Calculated properties

Task: estimate the DFT (PBEsol) result for a (010)-oriented surface of FeTi$_{2}$Si$_{2}$ (C2/m) (film thickness 7.5 Å).
Answer: net spin moment 0.2 μ_B/atom

Q: What does MACE-MPA-0 (machine-learned potential) give for Be substituting for Si in FeSi2 (P4/mmm) (1 in 16)?
A: The substitution energy E$_{sub}$ is 0.2 eV.

Task: estimate the DFT (PBEsol) result for a (11$\bar{2}$0)-oriented surface of Hg$_{2}$ZnSTe$_{2}$ (P3m1) (film thickness 4.4 Å).
Answer: E$_{vac}$ − E$_{VBM}$ 5.3 eV

Task: estimate the DFT (PBEsol) result for Sr$_{2}$Mg$_{2}$ZnCu$_{3}$Si$_{4}$ (Cm).
Answer: mean nearest-neighbour (NN) distance of zinc for a coordination number of 3 2.442 Å and mean nearest-neighbour (NN) distance of copper for a coordination number of 3 2.407 Å